Compound, Symmetry, Case, Theory, Remark, Conduction-band effective mass [mₑ]
LiNbO3-type MgSiO3, -, +2.4% biaxial strain in the (0001) plane, r²SCAN, -, 0.41
CuNa2P, "Cmcm, #63", +1.2% uniaxial strain along [100], BLYP+D3, -, 0.26
AlGa2N3, "Cm, #8", -, GGA-PBEsol, -, 0.22
ScYN2, "P4/mmm, #123", -, r²SCAN, doubtful, 0.22